{"compound": "Ga4AlSb5", "space_group": "Imm2", "system": "shear strain of +6.75% between the [001] and [010] directions", "method": "PBEsol", "energy relative to the unstrained cell [meV/atom]": 15.70, "shear stress [GPa]": 2.572}
{"compound": "GeTe", "space_group": "P3m1", "method": "r²SCAN+rVV10", "density of states within about 0.2 eV of the Fermi level [states/eV per atom]": 0.119}
{"compound": "LaIr2Zn2B", "space_group": "P4/mmm", "method": "HSE06", "energy of formation [eV per atom]": -0.67}
{"compound": "SnCdSeTe", "space_group": "P6_3mc", "method": "r²SCAN+rVV10", "lowest optical phonon at the zone centre (negative if imaginary) [cm⁻¹]": 14.99}
{"compound": "Hf4TaW3Si4", "space_group": "I-42m", "system": "(001) biaxial strain, ε = -0.75%", "method": "PBEsol", "strain normal to the (001) plane [%]": 0.404}
{"compound": "BiRhI6", "space_group": "C2", "system": "uniaxial strain ∥ [100]: -0.75%", "method": "optB88-vdW", "theoretical smallest direct gap [eV]": 1.218}
{"compound": "CdHg4Se3Te2", "space_group": "Imm2", "method": "Stillinger-Weber (force field)", "bulk modulus [GPa]": 47}
{"compound": "BaScSb", "space_group": "P4/nmm", "method": "PBEsol", "remark": "doubtful", "resistivity from phonons at 300 K (in the basal plane) [μΩ cm]": 139.8, "resistivity from phonons at 300 K (along c) [μΩ cm]": 233.9, "electron-phonon coupling constant λ": 0.719, "electrons' mean free path at 300 K [nm]": 2.775}
{"compound": "Ca4GeP", "space_group": "P4/mmm", "method": "MS-PBEl", "density of states within about 0.2 eV of the Fermi level [states/eV per atom]": 0.392}
{"compound": "Hg2Mg2S3Se", "space_group": "Pmm2", "method": "HISS+SOC", "theoretical band gap [eV]": 2.18}
{"compound": "AgAuS", "space_group": "P21/m", "method": "rVV10", "energy of formation [eV per atom]": -0.07}
{"compound": "InGa4As2Sb3", "space_group": "R3m", "method": "HSE06", "energy of formation [eV per atom]": -0.30}
{"compound": "ferric oxide", "space_group": "R-3c", "method": "r2SCAN", "remark": "doubtful: the run may have ended in a false, metastable or unconverged electronic or spin state", "density of states within about 0.2 eV of the Fermi level [states/eV per atom]": 0.184, "spin polarisation near the Fermi level [%]": -100, "largest spin moment on one atom [μB]": 0.919, "expt.": "ordered moment = 5 μB (α, corundum, for Fe, approximate, neutron diffraction)"}
{"compound": "TaTi4Al5", "space_group": "P4/mmm", "method": "mBEEF", "remark": "doubtful: it includes the strain energy of another functional's geometry", "energy of formation [eV per atom]": -0.41}
{"compound": "titanium orthosilicate", "space_group": "Cmmm", "method": "mBJ", "hole mass (harmonic mean over directions) [m_e]": 1.941}
{"compound": "In3Ga5Sb8", "space_group": "I-4m2", "method": "B3LYP", "remark": "doubtful: it includes the strain energy of another functional's geometry", "energy of mixing from InSb and GaSb in the F-43m structure [meV/atom]": 18.95}